Pt2NCl [P-4m2] by MACE-MPA-0 (machine-learned potential) => Voigt–Reuss–Hill shear modulus 17.51 GPa, aggregate Young's modulus Y (VRH) 49.56 GPa, single-crystal elastic constant C11 96.93 GPa, single-crystal elastic constant C12 76.70 GPa, single-crystal elastic constant C13 111.9 GPa, single-crystal elastic constant C33 232.6 GPa
Ag2 H6 O10 S1 Se1 [P1] by GGA-PBEsol => bulk modulus K 31 GPa
C5 Ge1 Si4 [R3m] by rev-vdW-DF2 => a 2.714 Å, c-axis length 50.95 Å, mass density 3.755 g/cc, mean nearest-neighbour (NN) spacing 1.893 Å, shortest Ge nearest-neighbour distance 2.602 Å, maximum first-shell Ge–neighbour separation r_max 2.714 Å
O6 Pb2 Sc1 Ta1 [P4/mmm] by GGA-PBE (remark: doubtful) => mh* (harmonic average over directions) 0.513 m_0
Mo1 S6 V1 W1, nanosheet, lattice fixed to that of NbWMoS6 by r²SCAN => work function 5.96 eV
Fe1 Pt1 [R-3m], (0001)-plane biaxial strain: -3% by optB86b-vdW (remark: not the ground state; doubtful: it includes the strain energy of another functional's geometry) => strain energy 61.94 meV per atom
HgBi2TiO6 [P4mm], at 4 GPa by PBE+D3(BJ) => a 5.272 Å, c-axis length 5.213 Å, mass density 8.738 g/cc, mean nearest-neighbour (NN) spacing 1.997 Å, shortest O nearest-neighbour distance 1.788 Å, maximum first-shell O–neighbour separation r_max 2.049 Å
Bi1 O4 Se2 Y3 [Amm2], (010)-plane biaxial strain: -1% by GGA-PBEsol => conduction-band effective mass 0.90 m_0
quartz-type germanium oxide by r²SCAN => calculated bandgap energy 4.09 eV [experiment: band gap 6.6 eV (hexagonal, quartz type)]
Nb3 O8 V1 [Cmmm], -3% [010] uniaxial strain by GGA-PBEsol (remark: not the ground state; doubtful: the result may have an error that comes from the set-up or the analysis) => largest single-site spin moment (m_max) 1.439 μ_B
Pt3 S4 [Fd-3m] by GGA-PBE => V/N 18.3 Å^3/atom
Hf2 Se4 Te2 Ti1 [P3m1], (0001)-plane biaxial strain: +2.4% by r2SCAN+D3(BJ) => strain perpendicular to the (0001) plane -1.198 %